Computed values

Compound & System & Functional & Remark & Infrared intensity I⊥ (per cell, field perpendicular to the surface plane) [km/mol] \\
\hline
Si(001)(2×1)-H & band of the bend of GeH bonded to two Si (mixed with the bend of H bonded to Ge and Si; the higher in wavenumber of 2 such; one mode per cell) at the reacting site after the step H* + H* → H2(g) (with both atoms from the first of two neighbouring top atoms that aren't dimerised (SiH-H and GeH-H); each site atom also has an outer H), lateral cell size 2.4 nm² & r2SCAN+rVV10 & not checked against measurements; this method's intensities are noisy on Si and Ge, and weak ones by twofold or more; the product may have lower forms & 0.1 \\
(101) surface of α-cristobalite SiO₂ with 4.9 Q³ silanols/nm² & band of the O-H stretch of weakly hydrogen-bonded OH bonded to Si (2 modes per cell) at the reacting site before the step O-H* + Mo(NtBu)2(NMe2)2 → O-Mo(NtBu)2(NMe2)* + HNMe2, lateral cell size 1.6 nm² & GGA-PBEsol & not checked against measurements & 28 \\
β-Si3N4(0001) with 6.0 NH2 and 6.0 NH per nm² & band of the N-H stretch of weakly hydrogen-bonded NH bonded to two Si (one mode per cell) at the reacting site before the step N-H* + Hf(NMe2)4 → N-Hf(NMe2)3* + HNMe2, 1.5 nm² cell & r2SCAN+rVV10 & not checked against measurements & 12 \\